amorphous ternary oxide containing gallium and zinc in a mole ratio of 2 to 1, O atom (bonded to 3 Ga; to 2 Ga and 1 Zn without the defect; 2.90 Å from the defect) at an O vacancy holding one H (charge +1; as H on metal; the missing O was bonded to 3 Ga; nearest metals Ga at 1.6 Å, Ga at 2.2 Å, Ga at 2.7 Å, Zn at 3.2 Å and Ga at 3.5 Å) by HSE06 on r2SCAN geometries (remark: such values missed their lab check; a learned potential made the glass) -> ¹⁷O quadrupole coupling constant (C_Q) 5.44 MHz
the aqueous cleavage of the Sc-O bond of Sc(OH)F(H2O)-OSc(OH)2(H2O) (a cluster model of Sc2O3) by HF2⁻, 3 further explicit waters, etchant at 1 mol/L, a path on which the metal first binds the new group by PBE0-D3(BJ)/SMD//B3LYP-D4 (remark: this method missed its lab check; includes the metal's uptake of water; the metal may hold too few waters; forms with a further bridge, which can be much lower, were left out) -> ΔG_TS4 relative to the sum of the isolated reactants (Sc-O scission, T = 25 °C) -76.3 kJ/mol, Gibbs free energy of the product complex relative to the separated reactants at 25 °C -100.0 kJ/mol
substitutional Ta at the Ti site 4.6 Å below the Si/Ti-terminated C54-TiSi₂(131) surface, indexed with a < b < c by BEEF-vdW on rescaled rev-vdW-DF2 geometries (remark: the same calculation in rev-vdW-DF2 missed its lab check on pure metals) -> substitution energy of Ta for Ti relative to bulk Ta and bulk Ti 0.17 eV
interstitial Ni atom in a-SiO₂ with an OH:Si ratio of 1:6, EF = Eg/2 above the VBM by HSE06 on r2SCAN geometries (remark: not checked against measurements; the glass is a bond-switching model) -> charge state with the lowest formation energy 1 e
InGaZnO4 (R3m) with Y on 11.1% of the Ga sites (1.4×10²¹ cm⁻³), crystal with Ga and Zn in separate layers, periodic array of neutral dopants, at the undoped r2SCAN lattice, no spin-orbit coupling by HSE06 on r2SCAN geometries (remark: this method missed its lab check) -> computed ΔEg on doping (host-like band edges) 0.104 eV
gas-phase protolysis TaCp(CO)4 + N₂H₄ → Ta(NH₂NH)(CO)₄ + CpH by transition-state theory with Eckart tunneling on PW6B95-D3(BJ)//ωB97X-D3(BJ) (remark: the same calculation in ωB97M-V missed its lab check on rates) -> log₁₀ of the second-order rate constant (cm³ molecule⁻¹ s⁻¹) in the infinite-pressure limit at 100 °C -34.2, log₁₀ of the second-order rate constant (cm³ molecule⁻¹ s⁻¹) in the infinite-pressure limit at 200 °C -30.2, log₁₀ of the second-order rate constant (cm³ molecule⁻¹ s⁻¹) in the infinite-pressure limit at 300 °C -27.6, log₁₀ of the second-order rate constant (cm³ molecule⁻¹ s⁻¹) in the infinite-pressure limit at 400 °C -25.7
Nb₂N (space group P-31m), Mn dissolved, element-rich limits at μi = μi(pure element) or where a vacancy formation energy reaches zero, other compounds neglected by DFT (r2SCAN) (remark: this method missed its lab check) -> equilibrium activation energy for diffusion by the Nb vacancy mechanism, relative to its most stable site (Nb-rich limit) 5.77 eV, Q (V_Nb mechanism, equilibrium, N-rich, from the most stable site) 4.19 eV
amorphous In-Ga-Zn-O (In:Ga:Zn = 1:4:1), O atom (bonded to 1 In and 2 Ga; 3.48 Å from the defect) at an O vacancy holding one H (charge +1; as H on metal; the missing O was bonded to 1 In and 2 Ga; nearest metals Ga at 2.0 Å, In at 2.1 Å, Ga at 2.2 Å, Ga at 3.1 Å and In at 3.6 Å) by DFT (r2SCAN) (remark: such values missed their lab check; a learned potential made the glass) -> ¹⁷O quadrupole coupling constant (C_Q) 5.28 MHz, asymmetry ηQ of the quadrupole coupling tensor 0.66